First-principles data

When monoclinic FeTi$_{2}$S$_{4}$ (No. 12) is calculated with DFT (PBE), the volume is 16 Å³ per atom.